Simulation summary

Within DFT (r2SCAN), Cu at the Σ3 (111)[1-10] symmetric tilt grain boundary in bcc Mo (substituting for Mo, 5.82 solute atoms per nm²) is found to have a shortest Cu-Mo contact of 2.37 Å, a Cu solute Bader net charge of -0.64 e and an increase in normal expansion over the pure, solute-free grain boundary of -0.32 Å.